Y3O4Cl (Cmcm) (at 600 K) was studied in r2SCAN, where its frequency below which heat is carried (50%) equals 109 cm-1 and its frequency below which heat is carried (90%) equals 410 cm-1. Within r2SCAN, molybdenum hemicarbide (Mo2C) (P-31m) (calculated at 600 K) is found to have a frequency below which heat is carried (50%) of 104 cm-1 and a frequency below which heat is carried (90%) of 210 cm-1. RbLa2NbO6 (C2/m) (calculated at 300 K) was studied in r2SCAN, where its frequency below which heat is carried (50%) equals 51 cm-1 and its frequency below which heat is carried (90%) equals 140 cm-1. GaCrGeO6 (P4_2nm) (calculated at 300 K) was studied in r2SCAN+U, where its frequency below which heat is carried (50%) equals 99 cm-1 and its frequency below which heat is carried (90%) equals 244 cm-1. Within r2SCAN+U, Sr2YMn3O8 (P4/mmm) (calculated at 300 K) is found to have a frequency below which heat is carried (50%) of 91 cm-1 and a frequency below which heat is carried (90%) of 416 cm-1. Within r2SCAN+rVV10, MgHgSn2As4 (I-4) (calculated at 600 K) is found to have a frequency below which heat is carried (50%) of 21 cm-1 and a frequency below which heat is carried (90%) of 90 cm-1. BiAlIrO6 (P-31c) (at 300 K) was studied in r2SCAN, where its frequency below which heat is carried (50%) equals 59 cm-1 and its frequency below which heat is carried (90%) equals 252 cm-1. KNaZnP2O7 (P2_1/c) (calculated at 300 K) was studied in r2SCAN, where its frequency below which heat is carried (50%) equals 45 cm-1 and its frequency below which heat is carried (90%) equals 202 cm-1.